First-principles data

TiV₂Ir intermetallic (Ama2), (110) surface, film thickness 7.8 Å by DFT-r2SCAN -> γ_surf 3.1 J m-2
SrLa₂Sn₂ intermetallic (P4/mbm), (100) surface, film thickness 9.0 Å by DFT-HSE06 (remark: doubtful: it includes the strain energy of another functional's geometry) -> γ_surf 0.9 J m-2
U₃O₈ (triuranium octoxide) (Cmmm), (100) surface, film thickness 10.4 Å by DFT-PBEsol -> γ_surf 0.6 J m-2
TaMo₂CN₂ (P6̄m2), (112̄0) surface, film thickness 7.2 Å by DFT-r2SCAN -> γ_surf 3.1 J m-2
TaMo (Pmmm), (110) surface, 11.7 Å film by DFT-r2SCAN -> γ_surf 3.1 J m-2
RuPtNi2 (I-4m2), (100) surface, 7.3 Å film by HISS (remark: doubtful: it includes the strain energy of another functional's geometry) -> γ_surf 2.8 J m-2
yttrium ruthenium gallium germanide Y₃RuGa₃Ge₂ (P6̄2m), (101̄0) surface, film thickness 6.0 Å by DFT-r2SCAN -> γ_surf 1.3 J m-2
TiW₂ intermetallic (I4/mmm), (001) surface, film thickness 9.5 Å by WC (remark: doubtful: it includes the strain energy of another functional's geometry) -> γ_surf 4.5 J m-2
MnFe2B (I-4), (100) surface, 8.3 Å film by DFT-r2SCAN -> γ_surf 2.5 J m-2
MgAgSn intermetallic (I4/mmm), (110) surface, film thickness 6.8 Å by DFT-r2SCAN -> γ_surf 0.7 J m-2
francium tin arsenide FrSnAs (P6₃mc), (101̄0) surface, film thickness 3.7 Å by BEEF-vdW (remark: doubtful: it includes the strain energy of another functional's geometry) -> γ_surf 0.3 J m-2
ScRu₄Sn₆ intermetallic (I4̄2m), (100) surface, film thickness 10.2 Å by DFT-HSE06 (remark: doubtful: it includes the strain energy of another functional's geometry) -> γ_surf 1.7 J m-2
iridium silicide Ir₃Si (I4/mcm), (101) surface, film thickness 8.7 Å by DFT-r2SCAN -> γ_surf 2.4 J m-2
Ti2Ni (I4/mmm), (100) surface, 13.4 Å film by DFT-r2SCAN -> γ_surf 2.4 J m-2
Ag₃Cu intermetallic (R3̄m), (112̄0) surface, film thickness 12.7 Å by DFT-PBEsol -> γ_surf 1.2 J m-2
TiNi4Cu3 (I4/mmm), (100) surface, 3.6 Å film by DFT-r2SCAN -> γ_surf 2.2 J m-2
zircon-type lutetium orthovanadate (I4₁/amd), (100) surface, film thickness 3.5 Å by MACE-MPA-0 (machine-learned potential) -> γ_surf 0.8 J m-2
Ti₂RuAu intermetallic (P4/mmm), (110) surface, film thickness 8.6 Å by PET-OMat-S (machine-learned potential) -> γ_surf 1.6 J m-2
palladium selenide Pd₅Se₄ (P2₁/c), (001) surface, film thickness 10.8 Å by DFT-HSE06 (remark: doubtful: it includes the strain energy of another functional's geometry) -> γ_surf 0.5 J m-2
iron cobalt germanide Fe₂Co₃Ge (P3̄m1), (101̄0) surface, film thickness 10.3 Å by DFT-r2SCAN (remark: doubtful: it includes the strain energy of another functional's geometry) -> γ_surf 2.6 J m-2
Ta₂W₂C₃Si (C2/m), (010) surface, film thickness 6.1 Å by DFT-HSE06 (remark: doubtful: it includes the strain energy of another functional's geometry) -> γ_surf 2.5 J m-2
InGa₂BAs₄ (Cm), (010) surface, film thickness 5.9 Å by DFT-r2SCAN -> γ_surf 0.6 J m-2
V₆Mo intermetallic (R3̄), (112̄0) surface, film thickness 16.7 Å by r²SCAN+SOC -> γ_surf 3.1 J m-2
rubidium arsenide Rb₃As₂ (C2/c), (110) surface, film thickness 6.3 Å by HISS (remark: doubtful: it includes the strain energy of another functional's geometry) -> γ_surf 0.1 J m-2
CrMoAs2 (Pmc21), (110) surface, 8.7 Å film by DFT-r2SCAN (remark: doubtful: it includes the strain energy of another functional's geometry) -> γ_surf 0.9 J m-2
SrZnSn2 (P21/m), (110) surface, 9.8 Å film by PET-OMat-S (machine-learned potential) (remark: doubtful: the cells may differ in a second way, such as a distortion that only some of them made, so their differences needn't come from the stated change) -> γ_surf 0.4 J m-2
GaP (gallium phosphide) (P4₂/mnm), (100) surface, film thickness 13.3 Å by LDA (VWN) (remark: doubtful: it includes the strain energy of another functional's geometry) -> γ_surf 0.7 J m-2; vs experiment: GaP (F-43m): surface energy = 2.6 J/m² (single crystal, (100) face, indentation bend fracture)
KScO2 (P63/mmc), (11-20) surface, 6.4 Å film by SG4 (remark: doubtful: it includes the strain energy of another functional's geometry) -> γ_surf 0.9 J m-2
cesium rubidium thallium antimonide CsRbTlSb (Imm2), (010) surface, film thickness 12.4 Å by DFT-HSE06 -> γ_surf 0.2 J m-2
RhCo₃Ni₂ intermetallic (P3m1), (112̄0) surface, film thickness 7.6 Å by vdW-DF-C09 (remark: doubtful: it includes the strain energy of another functional's geometry) -> γ_surf 3.2 J m-2
La4YGa5 (P4/mmm), (101) surface, 3.6 Å film by HSE12s (remark: doubtful: it includes the strain energy of another functional's geometry) -> γ_surf 1.1 J m-2
HfZn₂Ga₂ intermetallic (Cmcm), (110) surface, film thickness 7.6 Å by DFT-HSE06 (remark: doubtful: it includes the strain energy of another functional's geometry) -> γ_surf 1.5 J m-2